[HSE06] Cu4Zr6TiSc in #107, +1.2% biaxial strain in the (001) plane: computed band gap = 0.00 eV
[CAM-B3LYP] YLaKRbO4 in #10: computed band gap = 7.98 eV